Computed values

At the r²SCAN+rVV10//rev-vdW-DF2 level, the dissociation of adsorbed SiH2Cl2 into adsorbed SiHCl2 and H on the Br-covered, Si-terminated NbSi2(10-12) surface (6.5 Br nm⁻²) (A = 1.53 nm²) (remark: not checked against measurements; the surface itself rearranges; an adsorbed state may be short-lived) shows a reaction energy relative to isolated adsorbed species, without coadsorbate interactions of 0.42 eV.
At the HSE06 on r²SCAN+rVV10 geometries level, Hf0.5Zr0.5O2:Ti (12.5 cat%) in the monoclinic P21/c phase (-2% biaxial strain relative to the polar phase's (001) plane, lowest-energy orientation for this phase, one Hf14Zr14Ti4O64 SQS cell) (remark: not checked against measurements) shows a calculated E_gap (counting any defect levels) of 4.73 eV.
According to HSE06 (partly with r²SCAN force constants) + T-matrix and Boltzmann transport, interstitial C in beta-Si3N4 (P63/m) (charge -2, no free-carrier scattering, averaged over directions) (remark: the same calculation in r2SCAN missed its lab check on dopants that give free carriers; the defect's scattering is probably a little low; this method makes the pure crystal's conductivity far too high) has a κ_lat(300 K) at a defect concentration of 1×10¹⁷ cm⁻³ of 204 W/m·K, a κph (T = 300 K, n_def = 1 × 10¹⁸ cm⁻³) of 200 W/m·K, a phononic thermal conductivity at 300 K with 1 × 10¹⁹ defects per cubic centimetre of 171 W/m·K and a lattice heat conductivity for 1 × 10²⁰ defects per cubic centimetre at 300 K of 86.5 W/m·K.
At the optB88-vdW//rev-vdW-DF2 level, the elementary step Ru(chd)(CO)3(ads) → Ru(cyclo[CH2CHCHCHCHCH])(CO)3(ads) + H(ads) on CO-precovered Ru(10-15) (5.9 CO/nm²) (1.69 nm² cell, chd: 1,3-cyclohexadiene) (remark: the same calculation in rev-vdW-DF2 missed its lab check on clean surfaces' barriers; the barrier may be far too high, as the path may not begin at the reactant's lowest pose) shows an energy barrier for the surface reaction from the adsorbed initial state of 1.67 eV.
At the r²SCAN+rVV10 level, a single In adatom on Ge(100)-(2×1), with one H on each dimer atom (remark: this method missed its lab check on metal adatoms; may depend on the cell and k-mesh) shows an Ead, free-atom reference (negative for exothermic adsorption) of -1.142 eV.
According to HSE06 on r²SCAN geometries, P42/mnm SnO2 with [Se_O] = 1.7×10²¹ cm⁻³ (3.12% of O sites) (neutral dopant array, unrelaxed cell (undoped r2SCAN lattice), site symmetry m, SOC off) (remark: not checked against measurements; another form is close in energy, and other methods may prefer it) has an rms electron–impurity matrix element times supercell volume at momentum transfer 0.82 Å⁻¹, 1.90 eV from the band edge of 47 eV Å³.
At the PBEsol on HSE06 geometries level, a nearest-neighbor Ti(Hf)–v(O) pair in hafnium oxide (Pca2_1, orthorhombic) (charge -1, spin 1/2, on the O site with 4 Hf at a mean 2.18 Å, about C1 symmetry, nucleus: Hf with 7 O at 2.03 to 2.25 Å, 3.91 Å from the atom with the most spin) (remark: the electron may be partly the host's own) shows a Voronoi spin population of the atom of 0.004 electrons.
At the r²SCAN+rVV10 with PBEsol's Born charges and ε∞ level, rutile TiO2 with 1 Dy for Ti and 1 interstitial H in 16 formula units (lowest arrangement found, stress-free, space group P1, the ideal rutile cell's axes a ≤ b, single domain at 0 K and fixed strain) (remark: this method missed its lab check; the rutile cell can't hold a distortion that may lower it; seems to include a switch that may be irreversible; the cell is polar, so this may be a frozen ferroelectric's response; undoped rutile TiO2 comes out much too soft) shows a c-axis large-signal dielectric constant κ for a ±1 MV/cm field swing of 267, a dielectric polarization induced by a c-axis bias of 1 MV/cm of the stiffer polarity of 16.64 μC/cm², a Wst at 1 MV/cm (along c, stiffer sense) of 7.51 J/cm³, a dielectric polarization induced by a c-axis bias of 1 MV/cm of the softer polarity of 30.44 μC/cm² and an electrostatic energy density stored under a field of 1 MV/cm applied in the softer sense of the c axis of 11.89 J/cm³.
At the RPBE on r²SCAN geometries level, Mg(Si) in titanium disilicide (Cmcm, orthorhombic) (most favorable crystallographically distinct site, rich conditions limited only by the pure elements or spontaneous vacancies, no other intermetallics or compounds included) (remark: not checked against measurements) shows a dissolution energy of Mg from bulk Mg (Ti-rich) of 0.04 eV and a dissolution energy of Mg from bulk Mg (Si-rich) of 0.73 eV.
At the rev-vdW-DF2 on r²SCAN+rVV10 geometries level, the reaction Si-O + H2S → Si-SH + H-O of one molecule with one Si-O bond in glassy La2Si2O7 (at one typical bond) (remark: the same calculation in r2SCAN+rVV10 missed its lab check on reaction energies; a learned potential made the glass; the search is unsure in glasses with a metal; many such bonds gave no path) shows a reaction energy relative to the gas-phase molecule and the pristine glass (negative = exothermic) of 1.86 eV.
At the r2SCAN level, iron-doped GaN, rocksalt phase, doping level 8.33% of cation sites (stress-free, Ga44Fe4N48 SQS supercell, one configuration) (remark: the same calculation in HSE06 missed its lab check; an electronic state is unsure) shows a calculated E_gap (counting any defect levels) of 0.57 eV.
At the r²SCAN+rVV10 level, a surface O atom (bonded to Si, and to Mn of the adsorbate; accepting an H bond from O; 0.4 Å below the adsorbate-free surface's top heavy atom) beside the adsorbed product of the step O-H* + MnCp2 → O-Mn(C5H5)* + CpH on hydroxylated α-cristobalite SiO2(101) (single silanols, 4.9 OH/nm²) (adsorption density 0.61 nm⁻²) (remark: the product may have lower forms) shows an oxygen–silicon bond length of 1.59 angstrom, a d(O–Mn_ads) of 1.94 angstrom and an acceptor···H separation in the H bond accepted from O–H of 2.15 angstrom.
According to HSE06, O vacancy in amorphous Ga–Zn–O with a cation ratio Ga:Zn of 5:1 (averaged over 7 sites, each O site surrounded by 2 Ga + 1 Zn, Fermi level at the conduction band minimum, referenced to ½O2) (remark: a learned potential made the glass; not checked against measurements) has a formation energy in charge state +2 of 4.92 eV.
According to r²SCAN+rVV10//rev-vdW-DF2, the conversion of adsorbed HCOOH and adsorbed bromine into adsorbed HCOO and adsorbed HBr on W(110) (remark: not checked against measurements) has a reaction energy relative to isolated adsorbed species, without coadsorbate interactions of 1.55 eV.
At the PBEsol level, Zn at the Mo(110)/Ru(0001) coincidence interface (one solute per 1.05 nm² of interface, lattice-matched at 15:16 surface cells with a 24.7° twist, mismatch strain of 3% and 0.9% taken up by Ru) (remark: the same calculation in r2SCAN missed its lab check; an idealized interface, with no sites tried inside the Ru) shows an effect of solute on work of separation, per solute atom, Rice-Wang (positive = cohesion-enhancing, negative = embrittling), Ru-side fracture surface carrying the solute of -0.40 eV.
According to RPBE ΔSCF on r²SCAN+rVV10 geometries, a surface Ir atom (bonded to 9 Ir, and to 2 C of the adsorbate; 0.2 Å above the adsorbate-free surface's top heavy atom; one of 2 alike) beside the adsorbed product of the step Ru(EtCp)2 → Ru(EtCp)* + EtCp* on bare Ir(111) (coverage 0.98 per nm²) (remark: its lab check passed, but had no case like this; the product may have lower forms) has an Ir 4f7/2 core-level binding energy (CLBE, Fermi-level reference, aligned to one measured peak) of 60.62 eV and a XPS chemical shift of Ir 4f7/2 from the substrate component of -0.19 eV.
At the ωB97M-V//r²SCAN+rVV10 level, the reaction InCl(g) → InCl* (adsorption of a growth species) on clean (110)-oriented GaSb surface (surface supercell of 1.58 nm²) (remark: not checked against measurements) shows an adsorbate binding energy Eb (negative if bound) of -1.39 eV.
At the TASK on r²SCAN+rVV10 geometries level, a short-circuited Pt(111)/wurtzite Al0.67Sc0.33N(0001)/Pt(111) capacitor (8 cation planes, ordered alloy, rarer cation in zigzag chains, fcc Pt strained to fit, abrupt single-domain slab, outermost cation plane at the top interface entirely replaced by Hf, P pointing away from the top interface) (remark: not checked against measurements) shows an Ez in the film (+z along the out-of-plane polarization) of -3.7 MV/cm.
At the HISS level, interstitial oxygen near the interface between amorphous HfO2 and monolayer WS2 (0.1 Å into the monolayer WS2 from interface 1, bonded to 1 S at charge 0, bonded to 1 H + 1 Hf at charge -2) (remark: one site in one model; a metastable level in HSE06; the defect moves or rebonds away from this site; the same calculation in HSE06 missed its lab check) shows a thermodynamic charge transition level ε(-1/-2) relative to the valence band maximum of monolayer WS2 of 0.25 eV.
According to HSE06, a Zn atom (bonded to 4 O at 1.93 to 2.12 Å; 1.9 Å from the defect's centre; 2.1 Å into the amorphous InGaZnO4 from the interface) at N on O's site with added H (charge +5; spin moment 1 μB; 0.9 Å into the amorphous InGaZnO4 from the interface) in a stack of a-SiO2/a-InGaZnO4 stack (model 2) (remark: one small model of the interface; includes a wider rearrangement of the stack; an unsure alignment; atoms move off their sites) has a net charge on Zn from ground-state IAO population analysis of 1.52 e.
At the r²SCAN+rVV10 level, the reaction NH2* → NH* + H* (ligand's decomposition on a metal; following NH3 → NH2* + H) on clean aluminum (111) surface (surface supercell of 1.10 nm²) shows a zero-point correction to the activation barrier of -0.23 eV and a change in zero-point energy on reaction of -0.16 eV.
At the PBEsol ΔSCF on r²SCAN+rVV10 geometries level, a C atom (bonded to 3 H and N; one of 8 alike) of intact adsorbed Hf(NMe2)4 on hydroxylated anatase TiO2(001), with 4.7 terminal OH per nm² (coverage 0.78 per nm²) (remark: its lab check passed, but had no case like this; the real surface's full reconstruction is left out; at best metastable, as a reacted form is lower) shows a BE(C 1s) relative to E_vac of the surface prior to adsorption (single-line experimental calibration) of 290.79 eV.
At the r²SCAN+rVV10//rev-vdW-DF2 level, the elementary step cyclo[CH(O)CH2CH2CHCHCH2CH2CH]* → 1,5-COD* + O* over Pt(111) (cod: 1,5-cyclooctadiene) (remark: not checked against measurements) shows a reaction energy relative to isolated adsorbed species, without coadsorbate interactions of -0.37 eV.
At the r²SCAN with HSE06 band edges level, I(Sb) in Al8As7Sb (F-43m, cubic) (chemically ordered alloy) shows an E_ZPL (hole capture, initial charge 0) of 1.29 eV, a relaxation energy for hole capture in charge state 0 of 0.25 eV, a mean phonon energy of the q → q + 1 hole-capture transition with q = 0 of 36 meV, a classical barrier for nonradiative hole capture in charge state 0 of 1.09 eV and a full width at half maximum of the emission band at 300 K for hole capture at charge 0 of 0.29 eV.
At the LDA level, single-layer CuSbP2S6 with the CuInP2S6 structure (without the polar distortion, at its own equilibrium lattice) (remark: not checked against measurements) shows an energy relative to the polar phase of 178.98 meV per 10-atom cell.
According to HSE06, a nearest-neighbor C(Si)–Cl(i) pair in diamond cubic silicon (Fd-3m, cubic) (spin magnetic moments of 1 and 0 μB in charge states 0 and -1, respectively, metastable in charge state 0) (remark: it has rearranged away from the named sites; such values missed their lab check) has a full width at half maximum of the emission band at 0 K for hole capture at charge -1 of 0.11 eV.
According to r²SCAN-D4/SMD//B3LYP-D4, Ge–H oxidation in GeH(SiH3)2–H (SiGe model cluster) by ClO⁻(aq) (3 additional explicit water molecules, 1 M etchant, single-step oxidation) (remark: this method missed its lab check; the change with temperature is unreliable; B3LYP-D4 and ωB97M-V disagree, so the saddle may be misplaced; only the oxidant's O transfer was searched, and its Cl transfer may be much faster; ωB97M-V's barriers for Ge and SiGe are far above those from measured etch rates) has a decadic logarithm of the Eyring–Polanyi rate per bond in s⁻¹ at 80 °C with etchant at 1 mol dm⁻³ of 0.2.
According to PBEsol ΔSCF on HSE06 geometries, an N atom (bonded to 3 Si at 1.69 to 1.79 Å; 4.5 Å from the defect's centre; 0.7 Å into the amorphous Si2N2O from the interface) at an N vacancy (charge -1; 3.2 Å into the amorphous Si2N2O from the interface) in a stack of Si2N2O film on the Si(001) substrate (remark: atoms' shifts narrowly missed their lab check; one small model of the interface) has a N 1s chemical shift relative to the same atom in the absence of the defect of -0.28 eV, an initial-state N 1s binding energy shift relative to the same atom in the defect-free structure of -0.29 eV and a N 1s chemical shift due to final-state effects, relative to the same atom in the defect-free system of 0.01 eV.
According to ωB97X-D3(BJ), the gas-phase proton-transfer reaction VCl4 + CH3OH → V(CH3O)Cl3 + HCl has a length of the first reactant's vanadium–chlorine bond undergoing reaction of 2.12 angstrom, a MBO of the reacting V–Cl bond in reactant 1 of 1.20, a Hirshfeld atomic charge on vanadium in reactant 1 of 0.34 e, an internuclear distance of the reacting H–O bond in the second reactant of 0.96 angstrom and a Mayer's bond order for the reacting hydrogen-oxygen bond in the second-listed reactant of 0.98.
According to rev-vdW-DF2//r²SCAN+rVV10, the removal of one surface atom as SiCl(g) on 4H-SiC(11-20) with 0.9 HCl nm⁻² adsorbed on the initially clean surface (cell area 1.07 nm²) (remark: not checked against measurements; an upper bound) has a removal energy at the easiest site found, with any ligands taken from the surface of 8.23 eV.
At the PBEsol level, co-substituted antipolar Pbca-ZrO2 with Gd at a cation fraction of 12.5% and F at an anion fraction of 6.25% (stress-free, Zr28Gd4O60F4 SQS supercell, one configuration) (remark: not checked against measurements) shows a pseudocubic short-axis length of 5.084 angstrom, a middle pseudocubic lattice parameter of 5.137 angstrom and a long-axis lattice parameter of the pseudocubic cell of 5.281 angstrom.
According to HSE06 (relaxed in HSE06), interstitial H in amorphous Sn-Zn oxide (Sn:Zn = 1:2) (154-atom sample no. 1) (remark: a learned potential made the glass; the activation energy is too high, to judge by measurements on In-Ga-Zn oxides) has an Em (long-range, from the deepest site), q = +1 of 1.29 eV.